Computed values

Experiment gives HgCu2GeS4 (I-42m) a density of 5.53 g/cm³ (stannite, 300 K, X-ray) and a = 5.49, c = 10.55 Å (stannite, 300 K). DFT (PBEsol) gives stannite-type HgCu2GeS4 a density of 5.624 g/cm³, a mean distance to the nearest neighbour of 2.300 Å, a lattice constant a of 5.463 Å, a lattice constant c of 10.46 Å and a mean distance from the Hg site to its 4 nearest neighbours of 2.548 Å.
DFT (PBEsol) predicts that La2NiAlO6 in P4/mmm has a density of 7.060 g/cm³, a mean distance to the nearest neighbour of 2.037 Å, a lattice constant a of 3.793 Å, a lattice constant c of 7.512 Å and a mean distance from the Ni site to its 6 nearest neighbours of 1.888 Å.
DFT (PBEsol) gives HfSc2BaO6 in I-42m a density of 6.593 g/cm³, a mean distance to the nearest neighbour of 2.126 Å, a lattice constant a of 5.580 Å, a lattice constant c of 8.117 Å and a mean distance from the Sc site to its 6 nearest neighbours of 2.091 Å.
DFT (r2SCAN) predicts that AlGa4InP6 in P3m1 has a density of 3.966 g/cm³, a mean distance to the nearest neighbour of 2.379 Å, a lattice constant a of 3.895 Å, a lattice constant c of 19.32 Å and a mean distance from the P site to its 4 nearest neighbours of 2.397 Å.